Calculated properties

We ran HSE06-D3//r2SCAN+rVV10 on SiH2Cl2 adsorbed on Si(100)-(2×1), with one NH2 and one H on each dimer, and every NH2 on the same side of the row (coverage 0.85 per nm², reacted: split into SiNH4Cl (with NH2 from the surface, unbound) and Cl (on Si), 1 Si-Cl bond opened) (remark: not checked against measurements; other products may be lower) and found that its reactive adsorption energy from the gas (negative if exothermic) is -0.85 eV.